* Rb3CrBr6 in I4/mmm, at 8 GPa: DFT (PBEsol) ΔV/V0 -22.86 %
* Ni2Ge in P63/mmc, at 6 GPa: r2SCAN meta-GGA ΔV/V0 -2.818 %
* Al6NP3Sb2 in P3m1, at 1.5 GPa: r2SCAN meta-GGA ΔV/V0 -1.856 %
* BaCaF2Cl2 in R-3m, at 1 GPa: DFT (PBE) ΔV/V0 -3.906 %
* Pb3HfZr2Se9 in P3m1, at 1 GPa: r2SCAN meta-GGA ΔV/V0 -1.868 %
* HfZr2Nb2N5 in I4mm, at 20 GPa: DFT (PBEsol) ΔV/V0 -5.787 %
* V2Se5 in I4/mmm, at 4 GPa: DFT (PBEsol) ΔV/V0 -8.867 %
* Cs2AuTlI6 in P4/mmm, at 8 GPa: r2SCAN meta-GGA ΔV/V0 -20.48 %